Calculated properties

crystal & method & interfacial energy σ [J m-2] \\
\hline
AlGaN2 (0001)–Pt3Sn interface & r²SCAN & 1.11 \\